Calculated properties

bulk Janus 3R-MoSSe (+2% isotropic strain within the (0001) plane) was studied in PBE+D3(BJ), where its lowest Γ-point phonon frequency excluding acoustic modes (imaginary reported as negative) equals 203.4 cm^-1, its orientationally averaged electronic relative permittivity ε_r,∞ equals 14.52 and its zero-frequency electronic refractive index (directional average) equals 3.810. Within PBEsol, rhombohedral InAgBr2 in R3m is found to have a theoretical min. direct gap of 1.755 eV. Within PBEsol+U, monoclinic RuFeSe4 in P2/m is found to have a lowest Γ-point phonon frequency excluding acoustic modes (imaginary reported as negative) of 133.2 cm^-1. tetragonal KLaTi2O6 in P4/mmm was studied in PBEsol, where its a-axis length equals 3.887 Å, its cell parameter along the c axis equals 7.804 Å, its theoretical density equals 5.208 g/cc, its average nearest-neighbor distance equals 2.092 Å, its smallest first-neighbour distance of lanthanum equals 2.638 Å and its first-shell La bond distance (max.) equals 2.748 Å.